Calculated properties

* CeAu2Sn2 (I4/mmm): HSE06 (remark: doubtful) DOS near E_F (about ±0.2 eV) 0.251 states/eV per atom, highest spin moment of any atom 1.020 μ_B
* Ga8Bi4As3Sb (P3m1): LDA calculated E_gap 0.00 eV
* TaPd8 (I4/mmm): SevenNet-0 (machine-learned potential) C44 57.91 GPa, isotropic Poisson ratio (VRH) 0.386, speed of sound (longitudinal, polycrystalline) 4.237 km s⁻¹, polycrystalline transverse sound velocity 1.824 km s⁻¹, Debye temperature (elastic) 245.6 K
* As2 La1 Pd2 Sr1 (Imm2): HSE06 (remark: doubtful: it includes the strain energy of another functional's geometry) enthalpy of formation -1.31 eV/atom
* Ca4SiGe3 (Cm): SevenNet-l3i5 (machine-learned potential) Voigt–Reuss–Hill shear modulus 25.35 GPa, VRH-averaged elastic modulus E 63.66 GPa, isotropic Poisson ratio (VRH) 0.256, speed of sound (longitudinal, polycrystalline) 4.761 km s⁻¹, polycrystalline transverse sound velocity 2.727 km s⁻¹, Debye temperature (elastic) 309.5 K
* ordered Al0.25Ga0.75As0.25Sb0.75 (P3m1), +2% isotropic strain within the (0001) plane: r²SCAN average volume per atom 28.4 Å³ per atom
* Zn2SnAs3 (Cc): HSE06 DOS near E_F (about ±0.4 eV) 0.344 states/eV per atom
* Al1 Mo1 V2 (P4_2/mmc): r²SCAN R(589 nm) 59.18 %, refractive index at 193 nm 1.157
* Cd1 Mn3 Se2 Te2 (R3m): LDA (remark: not the ground state) DOS near E_F (about ±0.2 eV) 0.370 states/eV per atom, spin polarisation of the electronic states near the Fermi level -77.96 %, highest spin moment of any atom 4.763 μ_B
* Al7 Pd2 Y3 (R-3m), +2% strain along [0001], no Poisson relaxation: PBEsol DOS near E_F (about ±0.4 eV) 0.488 states/eV per atom, energy relative to the unstrained structure 4.207 meV atom⁻¹, stress along the uniaxial loading direction (positive for tension) 3.714 GPa
* Hf3TiFe4 (P4/mmm): WC enthalpy of formation -0.37 eV/atom
* C1 S2 (Pbcn), 0.5 GPa: optB88-vdW average volume per atom 24.4 Å³ per atom
* Fe1 Nb1 O6 Ta1 (Cm), moments aligned ↑↑↓: PBEsol+U highest spin moment of any atom 3.340 μ_B, ΔE vs. the FM-start solution 1.331 meV per Fe atom
* Al5 Mn1 Os6 (Cmmm): PBEsol+DMFT largest screened d-shell local moment in the paramagnetic phase 2.488 μ_B, instantaneous d-shell moment (maximum over sites) 2.869 μ_B
* C1 O1 (Pnma), 2 GPa: BEEF-vdW calculated smallest direct gap 5.413 eV
* CsCN (Pmmn): HSE06 average volume per atom 31.9 Å³ per atom
* Al2 Co3 Ir2 Pt1 (Pmmm), +0.5% isotropic strain within the (001) plane: r²SCAN maximum first-shell Ir–neighbour separation r_max 2.735 Å, strain along the (001) plane normal -0.595 %
* Cr1 Mo1 N4 Ta2 (P-6m2): LDA DOS near E_F (about ±0.2 eV) 0.436 states/eV per atom
* Ca2 Cr1 P3 (P-1), -1% isotropic strain within the (001) plane: PBEsol DOS near E_F (about ±0.4 eV) 0.477 states/eV per atom, energy relative to the unstrained structure 1.009 meV atom⁻¹, average of the two in-plane principal stresses (tension taken as positive) -0.816 GPa
* Co4 Fe1 Sn1 (C2/m): MACE-MPA-0 (machine-learned potential) lowest q = 0 optical phonon frequency ν_opt (minus sign if imaginary) 111.2 cm^-1
* Cd2 Mg4 Se3 Te3 (P3m1): PBEsol m_e* 0.14 m_e
* Ag1 Pt2 S4 (P2/m): r²SCAN enthalpy of formation -0.41 eV/atom
* Cd1 Te1, applied [001]–[110] shear of +1.5%: PBEsol calculated E_gap 0.60 eV; vs experiment: unstrained Cd1 Te1 (F-43m): band gap 1.5 eV (bulk)
* TiV3O8 (Pm): r²SCAN highest spin moment of any atom 1.082 μ_B